Computed values

ωB97X-D3(BJ) predicts that the exit-channel complex of the gas-phase InF3 + AlI3 → InF2I + AlFI2 ligand exchange (S = 0) has a r_Al–F (bond formed during the reaction) of 1.65 Å and an Al-F Mayer bond order (bond formed by the reaction) of 1.14.
HSE06 (partly with r2SCAN force constants) + T-matrix and Boltzmann transport gives a Si-for-In substitution (Si_In) in cubic InAs [F-43m, No. 216] (q = +1, defect density 1×10²⁰ cm⁻³, without phonon-carrier scattering) (remark: the same calculation in r2SCAN missed its lab check on dopants that give free carriers) a mean phonon-defect scattering rate at 0.5 THz (mass perturbation only) of 0.030 ns⁻¹, a mean phonon-defect scattering rate at 1 THz (mass perturbation only) of 0.61 ns⁻¹, a mean phonon-defect scattering rate at 1.5 THz (mass perturbation only) of 5.8 ns⁻¹ and a mean phonon-defect scattering rate at 2 THz (mass perturbation only) of 37 ns⁻¹.
HSE06 ΔSCF on r2SCAN geometries gives an In atom (neighbours O at 2.07, 2.09, 2.18 and 2.27 Å; H at 1.79 Å; nearest metal Ga at 3.04 Å; 1.79 Å from the defect) at interstitial H (charge -1; as H on metal; nearest metals In at 1.8 Å, In at 2.1 Å, Ga at 2.9 Å, In at 3.0 Å and Ga at 3.4 Å) in amorphous In-Ga-Zn oxide (In:Ga:Zn = 2:3:1) (remark: not checked against measurements; a learned potential made the glass; usually not the lowest form at this charge; without the cell's charged background, about 0.2 eV higher per unit of positive charge) a ΔBE(In 3d) relative to the In mean in the defect-free film of -0.42 eV.
r2SCAN+rVV10 gives W_6 cluster on the clean m-HfO2(-111) surface (lowest-energy flat-lying configuration) a shortest intracluster W–W distance of 2.30 Å, a nearest-neighbor distance to a surface O atom of 1.97 Å, a cluster charge by Bader (QTAIM) partitioning of 0.98 e, a total Hirshfeld spin moment of the cluster of 1.7 μB and an adhesion energy from a single-point free-cluster reference at the supported geometry (positive if bound) of 10.41 eV.
HSE06 on r2SCAN geometries gives a Ga atom (bonded to 4 O; 3.16 Å from the defect) at an O vacancy holding two H (charge +2; as one H on metal and a hydroxyl; the missing O was bonded to 2 In, 1 Ga and 1 Zn; nearest metals Ga at 1.7 Å, Zn at 2.2 Å, In at 2.3 Å, In at 2.3 Å and In at 3.7 Å) in amorphous InGaZnO4 (cooled at 270 K/ps) (remark: such values missed their lab check; a learned potential made the glass) a ⁷¹Ga quadrupolar coupling constant C_Q of -7.9 MHz.
RPBE predicts that Ti lattice-matched in-plane to an Pd(111) substrate (remark: the same calculation in r2SCAN+rVV10 missed its lab check on wetting; the slab's magnetism may be an artefact) has an energy per atom to add ML 1, referenced to strain-free bulk metal (negative if wetting) of -0.18 eV, a differential formation energy per atom of monolayer 2 (reference: unstrained bulk metal) of -0.09 eV, a differential formation energy per atom of monolayer 3 (reference: unstrained bulk metal) of 0.14 eV, a difference in surface energy between the 1 ML-covered and clean substrate, film atoms referenced to the bulk metal of -0.42 J/m^2 and an energy released per atom on forming the first monolayer from free gas-phase atoms (positive if exothermic) of 4.99 eV.
transition-state theory on r2SCAN+rVV10 gives the reaction [C2H5O]* + Hf(NMe2)4 → NMe2* + [C2H5O]Hf(NMe2)3 (Hf(NMe2)4 = tetrakis(dimethylamido)hafnium) at a full inhibitor layer of ethanol (bound by EtOH + OH* → C2H5O* + H2O; 5.4 per nm²), less one molecule per cell, on a-Al2O3 slab with 7.2 surface OH per nm² (1.11 nm² surface unit cell, gas-phase pressure of 10 Pa) (remark: not checked against measurements; from a constrained structure, not a true saddle; one patch of a glass that a learned potential made; the separated products may be too high; the slab has a lower form; with estimated vibrations) a log10 of the site-normalised net rate (s⁻¹) at 150 °C, parallel reactions not considered of -9.9, a log10 of the site-normalised net rate (s⁻¹) at 250 °C, parallel reactions not considered of -9.1 and a log10 of the site-normalised net rate (s⁻¹) at 350 °C, parallel reactions not considered of -8.5.
r2SCAN+rVV10 predicts that (Al + Mo)-doped rutile TiO2 (8-f.u. cell, Ti sites substituted with 2 Al and 1 Mo) (energetically preferred among the configurations studied, free of stress, space group No. 44 (Imm2), a ≤ b (ideal rutile host axes)) (remark: not checked against measurements) has a lattice parameter a of 4.560 Å, a b of 4.560 Å, a length of lattice vector c of 2.935 Å, a volume per formula unit of 30.49 Å³ and a greatest deviation of any interaxial angle from 90° of 1.5 deg.
r2SCAN predicts that a Ge-for-Ti substitution (Ge_Ti) in macedonite (PbTiO3) has a Ge–O nearest-neighbour bond length for charge 0 of 1.77 Å and a distance of the Ge atom from the lattice site, charge 0 of 0.03 Å.
LAK gives Sb2 Zr1 [Pnnm, No. 58] (crystal structure from r2SCAN, cell edges c, a, b in order of increasing length) a G/A (ballistic) across (111) of 0.0949 ×10¹⁵ S/m².
r2SCAN + transition-state theory with r2SCAN vibrations gives the Al adatom on Al-terminated Cmmm Al2Ti(001) (ideal cut, lowest-energy termination, with the a axis shorter than b) (remark: this method missed its lab check on pure metals' adatoms; this ideal face wouldn't be stable in equilibrium) a lg D_defect (D in cm²/s, 300 °C, ⊥ [100]) of -10.3.
HSE06-D3(BJ)//r2SCAN+rVV10 with a CCSD(T) cluster correction predicts that the reaction Si2H6(g) → Si2H5* + H* (dissociative adsorption) at the two atoms of one dimer (bare Si and bare Si) on otherwise H-covered Si(001)-2×1 (2.36 nm² cell) (remark: r2SCAN+rVV10 missed its lab check on barriers) has a ΔE‡ (from the adsorbed state) of 0.25 eV, a relative energy of the transition state (zero = separated reactants) of -0.20 eV, an activation energy for the back reaction of 2.37 eV and an effective energy barrier (largest climb from any state to any later state on the path) of 0.25 eV.